Crystal	Space group	Case	Functional	Remark	Cu 2p core-level shift (CLS) referenced to the ideal bulk crystal [eV]
cubic Cu2O	Pn-3m	vacancy on the O sublattice neighboring an interstitial H atom, charge +1, atom: Cu with 1 H at 1.62 Å and 1 O at 1.90 Å, 1.6 Å from the defect	PBEsol ΔSCF on r2SCAN geometries	such values missed their lab check, which had only other elements; the H fills the vacancy	0.98